First-principles data

| Formula | Symmetry | Case | Theory | Result | measured |
|---|---|---|---|---|---|
| hexagonal FeInO3 (10-10) | No. 194 | - | the study of adsorption in HSE06 (starting from r2SCAN's structures) | adsorption energy E_ads of H2O calculated with the HSE06 hybrid functional -0.68 eV; adsorption energy E_ads of NH3 calculated with the HSE06 hybrid functional -1.12 eV; E_ads(H2O) − E_ads(NH3) (HSE06) 0.44 eV | - |
| Cs3Ca2I2Cl5 | No. 139 | - | r2SCAN | enthalpy of formation -2.39 eV/atom | - |
| Cu8GeSe6 | No. 31 | - | HSE06 | calculated E_g^dir 1.08 eV; calculated band gap including spin-orbit coupling 1.06 eV; mass density 6.29 g cm⁻³; energy above the lowest-energy combination of other phases 13 meV per atom | Cu8GeSe6 (α, hexagonal): density 6.6 g/cm³ (experimental density) |
| La2InSb | Cmcm | (101) surface | r2SCAN | electron work function 3.33 eV | - |